Simulation summary

GaN, Fe–vacancy defect pair (Fe$_\text{Ga}$–V$_\text{N}$), charge +2, spin 2, about Cs symmetry, nucleus: Ga with 4 N at 1.94 to 1.96 Å, 3.2 Å from the atom with the most spin, mean of 2 alike / r2SCAN on HSE06 geometries (remark: the sign means little, as η is near 1) / ⁶⁹Ga nuclear quadrupole coupling eQV_zz/h: 5.14 MHz